[RPBE//rev-vdW-DF2] reaction Ir(EtCp)(chd)* → Ir(cyclo[C(CHCH3)CHCHCHCH])(chd)* + H* on Ir(111) precovered with 5.6 NH per nm², 1.61 nm² cell, chd: 1,3-cyclohexadiene (remark: the barrier may be too high, as the path starts above the reactants' lowest state; counts from the reactant's rearranged layer; the top may be too high, as its layer is in a higher form than the reactant's; the search may have missed a lower arrangement of the layer): apparent activation energy relative to the gas-phase reactant = 2.15 eV